formula  space group  theory  mean atomic volume [Å³ per atom]
CH8N4O4Te  P-1  rVV10  9.5